Computed values

* HfCp(NMe2)3 adsorbed on Ge(100)-(2×1), with one OH and one H on each dimer, and every OH on the same side of the row, coverage 0.78 per nm², reacted: HfC11H24N3 (with H from the surface, on O): ωB97M-V//r²SCAN+rVV10 (remark: not checked against measurements; other products may be lower) energy change on reactive adsorption of the gas-phase molecule (negative if exothermic) -2.44 eV
* ClF$_{3}$ adsorbed on Cl-terminated Si(111), with one Cl on each top Si atom, coverage 0.87 per nm², reacted: split into Cl (on Si), 2 × F (on Si) and SiFCl2 (with Cl2Si from the surface, unbound), 3 Cl-F bonds opened: RPBE-D3//r²SCAN+rVV10 (remark: not checked against measurements; other products may be lower) energy change on reactive adsorption of the gas-phase molecule (negative if exothermic) -8.41 eV
* SiF4 adsorbed on bare monoclinic HfO2(001), coverage 0.95 per nm², reacted: split into SiF3 (on Hf and O) and F (on Hf), 1 Si-F bond opened: HSE06-D3//r²SCAN+rVV10 (remark: not checked against measurements; the surface is metastable, as it has a lower form; other products may be lower) energy change on reactive adsorption of the gas-phase molecule (negative if exothermic) -3.21 eV